Simulation summary

compound & space group & case & method & remark & result \\
\hline
Na5Li3F8 & I4/mmm & - & HSE06@PBE & - & calculated band gap Eg 9.10 eV \\
Pd3BiSbSe2 & C2/m & - & DFT-LDA & - & DOS near EF (about ±0.4 eV) 0.346 states/eV per atom \\
SiGe5N8 & I-4 & S_N center (next to 2 Ge and 1 Si), dopant: S, 6.25% & r2SCAN meta-GGA & - & lattice constant a 6.911 angstrom; c-axis length 6.807 angstrom; average nearest-neighbor distance at the 3-coordinate dopant site 2.220 angstrom; relative change in volume per atom 5.636 % \\
YOI & - & N_O center in a sheet, 1-in-8 replacement & DFT (PBEsol) & - & lattice constant a 3.895 angstrom; thickness t measured between outermost atomic centres 6.081 angstrom; average nearest-neighbor distance at the 4-coordinate dopant site 2.196 angstrom; relative change in area per atom 0.136 % \\
NiAs2 & - & (111) film, ~10 Å thick & DFT-LDA & - & DOS near EF (about ±0.2 eV) 0.390 states/eV per atom \\
Ga2SeS & Cm & sheet, 4-layer & r2SCAN+D3(BJ) & - & cleaving energy 0.26 J m-2 \\
TaMo2 & Cmcm & - & WC & doubtful: it includes the strain energy of another functional's geometry & E_f -0.16 eV per atom \\
AuBr & P42/ncm & - & SCAN & - & electron effective mass m* 0.74 m_e \\
Ni6TlAlN2 & P4/mmm & - & PET-OMat-S (machine-learned potential) & - & bulk elastic modulus 174 GPa \\
Ni4AgCuSnSb & I-4m2 & - & r2SCAN meta-GGA & doubtful: it includes the strain energy of another functional's geometry & E_mix (ref. Ni4AgCuSn2 and Ni4AgCuSb2, both P4/mmm) -7.127 meV per atom \\
TiTaO4 & I-4m2 & - & MACE-MPA-0 (machine-learned potential) & - & softest optical mode frequency at q = 0 (negative if unstable) 63.91 cm^-1 \\
HfZr2TiO8 & I-42m & - & DFT (PBEsol) & - & maximum zone-centre phonon frequency ω_max of the modelled cell 733.5 cm^-1 \\
HfTiO4 & C2/m & (1 0 0)-oriented surface, thickness t = 15.4 Å & DFT (PBE) & - & electron affinity (EA) 3.77 eV \\
RuCuAl2 & Cmme & (1 1 0)-oriented surface, thickness t = 4.3 Å & DFT (PBE) & - & DOS near EF (about ±0.2 eV) 0.509 states/eV per atom \\
AuCuSn2 & Pnnm & - & optB88-vdW & doubtful: it includes the strain energy of another functional's geometry & E_f -0.11 eV per atom \\
L10 NiFe & - & (1 1 0)-oriented surface, thickness t = 14.0 Å & PET-OMat-S (machine-learned potential) & - & surface energy σ 2.48 J m-2 \\